Ba2TiSnO6 [Amm2], +2.4% uniaxial strain along [100] by HSE => calculated Eg 3.60 eV
Cd2ZnS2Se [Imm2], -1.2% uniaxial strain along [010] by GLLB-SC => calculated Eg 2.31 eV